r²SCAN+rVV10 predicts that adsorbed N atom on the bare (10-10) surface of ruthenium (areal density of adsorbates: 1.09 nm⁻²) has a closest bonding distance of adsorbate N to surface Ru of 1.91 angstrom.